Calculated properties

At the r2SCAN meta-GGA level, Al9LaSc2 (R-3m) shows a theoretical density of 3.466 g/cm3, an average nearest-neighbour interatomic distance of 2.776 Å, a unit-cell parameter a of 5.491 Å, a lattice parameter c of 25.96 Å and a ⟨dNN⟩ (Sc site, 16-fold coordination) of 3.228 Å. At the r2SCAN meta-GGA level, CdZn3Be2Se2Te4 (C2) shows a theoretical density of 5.396 g/cm3, an average nearest-neighbour interatomic distance of 2.498 Å, a unit-cell parameter a of 5.867 Å, a b lattice parameter of 17.79 Å, a lattice parameter c of 5.867 Å and an interaxial angle β in the conventional cell of 90.30 degrees. According to r2SCAN meta-GGA, Zn2MgTe3 (P31m) has a theoretical density of 4.913 g/cm3, an average nearest-neighbour interatomic distance of 2.670 Å, a unit-cell parameter a of 7.616 Å, a lattice parameter c of 7.239 Å and a ⟨dNN⟩ (Te site, 4-fold coordination) of 2.701 Å. According to r2SCAN meta-GGA, Sn4Se3Te (R-3m) has a theoretical density of 6.123 g/cm3, an average nearest-neighbour interatomic distance of 3.036 Å, a unit-cell parameter a of 4.321 Å, a lattice parameter c of 42.22 Å and a ⟨dNN⟩ (Sn site, 6-fold coordination) of 3.054 Å. According to r2SCAN meta-GGA, ZnNaLiS2 (C2/c) has a theoretical density of 2.430 g/cm3, an average nearest-neighbour interatomic distance of 2.457 Å, a unit-cell parameter a of 8.200 Å, a b lattice parameter of 12.53 Å, a lattice parameter c of 5.757 Å and an interaxial angle β in the conventional cell of 132.6 degrees. Experiment gives ZnNaLiS2 (P-3m1) a density of 2.885 g/cm³ (calculated from X-ray cell). According to r2SCAN meta-GGA, MnPd2Hf (I4/mmm) has a theoretical density of 11.44 g/cm3, an average nearest-neighbour interatomic distance of 2.812 Å, a unit-cell parameter a of 4.105 Å, a lattice parameter c of 7.687 Å and a ⟨dNN⟩ (Mn site, 12-fold coordination) of 2.842 Å. At the r2SCAN meta-GGA level, MoRu2Nb3 (Amm2) shows a theoretical density of 9.928 g/cm3, an average nearest-neighbour interatomic distance of 2.673 Å, a unit-cell parameter a of 4.532 Å, a b lattice parameter of 4.449 Å, a lattice parameter c of 9.569 Å and a ⟨dNN⟩ (Ru site, 8-fold coordination) of 2.771 Å. According to r2SCAN meta-GGA, InGa5P3Bi3 (P3m1) has a theoretical density of 6.139 g/cm3, an average nearest-neighbour interatomic distance of 2.525 Å, a unit-cell parameter a of 4.186 Å, a lattice parameter c of 21.09 Å and a ⟨dNN⟩ (Bi site, 4-fold coordination) of 2.717 Å. At the HSE06+D3 level, H (I4/mmm) (at 1 GPa) shows a theoretical density of 0.198 g/cm3. When H2 (solid, P63/mmc) at ambient pressure is measured, the density is 86.48 kg/m³ (13.803 K, para-hydrogen, at triple point). According to r2SCAN meta-GGA, AgPtScMg (F-43m) has a theoretical density of 8.786 g/cm3, an average nearest-neighbour interatomic distance of 2.837 Å, a unit-cell parameter a of 6.553 Å and a ⟨dNN⟩ (Ag site, 8-fold coordination) of 2.837 Å. At the r2SCAN meta-GGA level, GaB2NSb2 (P3m1) shows a theoretical density of 5.921 g/cm3, an average nearest-neighbour interatomic distance of 1.992 Å, a unit-cell parameter a of 3.579 Å, a lattice parameter c of 8.822 Å and a mean distance between the Sb site and its first-shell neighbors of 2.245 Å. At the r2SCAN meta-GGA level, ZnPt3 (P4/mmm) shows a theoretical density of 18.33 g/cm3, an average nearest-neighbour interatomic distance of 2.688 Å, a unit-cell parameter a of 2.779 Å, a lattice parameter c of 7.636 Å and a ⟨dNN⟩ (Zn site, 12-fold coordination) of 2.698 Å. At the r2SCAN meta-GGA level, VPt3 (Pm-3m) (-3% uniaxial strain along [001]) shows a theoretical density of 17.99 g/cm3, an average nearest-neighbour interatomic distance of 2.731 Å, a shortest V–neighbor distance in the first coordination shell of 2.731 Å, a largest V–ligand distance in the first coordination shell of 2.787 Å and a mean strain normal to the load axis of 1.109 %. According to r2SCAN meta-GGA, MnK2I5Br (I4mm) has a theoretical density of 4.118 g/cm3, an average nearest-neighbour interatomic distance of 2.924 Å, a unit-cell parameter a of 7.911 Å, a lattice parameter c of 10.92 Å and a ⟨dNN⟩ (K site, 12-fold coordination) of 3.926 Å. At the r2SCAN meta-GGA level, Cu2Pt3Ca (P6/mmm) shows a theoretical density of 12.32 g/cm3, an average nearest-neighbour interatomic distance of 2.650 Å, a unit-cell parameter a of 5.351 Å, a lattice parameter c of 4.090 Å and a ⟨dNN⟩ (Ca site, 18-fold coordination) of 3.275 Å. At the r2SCAN meta-GGA level, Ba2Ge3Si (P-6m2) shows a theoretical density of 5.208 g/cm3, an average nearest-neighbour interatomic distance of 2.875 Å, a unit-cell parameter a of 4.411 Å, a lattice parameter c of 9.849 Å and a ⟨dNN⟩ (Ge site, 3-fold coordination) of 2.547 Å. According to r2SCAN meta-GGA, Mg2Sc2Cu (I4/mmm) (-0.5% uniaxial strain along [100]) has a theoretical density of 3.248 g/cm3, an average nearest-neighbour interatomic distance of 2.906 Å, a shortest Mg–neighbor distance in the first coordination shell of 3.086 Å and a largest Mg–ligand distance in the first coordination shell of 3.273 Å. At the DFT (PBEsol) level, Ga2ZrSi (P4/mmm) shows a theoretical density of 6.532 g/cm3, an average nearest-neighbour interatomic distance of 2.735 Å, a unit-cell parameter a of 3.868 Å, a lattice parameter c of 4.397 Å and a ⟨dNN⟩ (Si site, 12-fold coordination) of 2.864 Å. At the r2SCAN meta-GGA level, PbSnTl2Se3 (Cm) shows a theoretical density of 7.457 g/cm3, an average nearest-neighbour interatomic distance of 2.856 Å, a unit-cell parameter a of 14.41 Å, a b lattice parameter of 4.312 Å, a lattice parameter c of 6.984 Å and an interaxial angle β in the conventional cell of 94.32 degrees. At the HSE06 hybrid DFT level, RuAsSe (P21/c) shows a theoretical density of 8.172 g/cm3, an average nearest-neighbour interatomic distance of 2.431 Å, a unit-cell parameter a of 6.047 Å, a b lattice parameter of 6.056 Å, a lattice parameter c of 6.122 Å and an interaxial angle β in the conventional cell of 112.4 degrees. Experiment gives it a density of 8.11 g/cm³ (arsenopyrite type, 298 K, X-ray density). At the r2SCAN meta-GGA level, Pd3AgCa8 (P422) shows a theoretical density of 3.637 g/cm3 and an average nearest-neighbour interatomic distance of 3.070 Å. At the r2SCAN meta-GGA level, Ir2Si (Fm-3m) shows a theoretical density of 15.52 g/cm3, an average nearest-neighbour interatomic distance of 2.429 Å, a unit-cell parameter a of 5.610 Å and a ⟨dNN⟩ (Ir site, 10-fold coordination) of 2.655 Å. As measured, Ir2Si (Pnma) has a density of 17.066 g/cm³ (X-ray). According to r2SCAN meta-GGA, SnTaNbS6 (Cm) has a theoretical density of 4.437 g/cm3, an average nearest-neighbour interatomic distance of 2.365 Å, a unit-cell parameter a of 11.95 Å, a b lattice parameter of 4.630 Å, a lattice parameter c of 8.750 Å and an interaxial angle β in the conventional cell of 115.2 degrees. At the r2SCAN meta-GGA level, AgCu3Cs4Po4 (I-42m) shows a theoretical density of 6.462 g/cm3, an average nearest-neighbour interatomic distance of 3.134 Å, a unit-cell parameter a of 7.091 Å, a lattice parameter c of 17.03 Å, an average distance d_avg from Ag to the 4 nearest atoms of 2.977 Å and an average distance d_avg from Cu to the 4 nearest atoms of 2.851 Å.